Computed values

Within r2SCAN+rVV10, the band of the Si-H stretch of SiH bonded to three Si (4 modes per cell) on 2×1-reconstructed (100) face of silicon with each row consisting of identically oriented OH–Si–Si–H dimers (1.2 nm² cell) is found to have an average length of the stretching bonds of 1.494 Å and a bond-parallel Cartesian force constant k∥ between the two bonded atoms of 15.9 eV/Å².

Within PBEsol, the band of the Si-O stretch of OH bonded to Hf and Si (mixed with the motion of the slab's own bonds; one mode per cell) at the reacting site after the step Hf-O-H* + ZrCl4 → Hf-O-ZrCl3* + HCl (earlier: HfCl4 binds at O-H and loses Cl as HCl, then H2O replaces the grafted group's Cl with OH, releasing HCl (three times)) on alpha-cristobalite SiO2 (101) surface carrying 4.9 × 10¹⁴ single silanols/cm² (1.6 nm² cell) (remark: the product may have lower forms) is found to have an average length of the stretching bonds of 1.694 Å.

Within rev-vdW-DF2, the band of the O-H stretch of OH bonded to Mo (one mode per cell) at the reacting site after the step O-MoF5* + H2O → O-MoF4(OH)* + HF (earlier: MoF6 binds at O-H and loses F as HF) on hydroxyl-covered (0001) face of alpha-Al2O3 with 15.3 bridged OH groups/nm² (1.4 nm² cell) (remark: the product may have lower forms) is found to have an average length of the stretching bonds of 0.977 Å.

Within r2SCAN+rVV10, the band of the N-C stretch of CH2 bonded to C and N (mixed with the N-C stretch of CH3 bonded to N; rock of CH3 bonded to C; 2 modes per cell) at the reacting site after the step N-H* + Hf(NEtMe)4 → N-Hf(NEtMe)3* + HNEtMe on β-Si3N4(0001) with 6.0 NH2 and 6.0 NH per nm² (1.5 nm² cell) (remark: the product may have lower forms) is found to have an average length of the stretching bonds of 1.453 Å, a bond-parallel Cartesian force constant k∥ between the two bonded atoms of 18.4 eV/Å² and a relative contribution of the named vibration to the band of 22 %.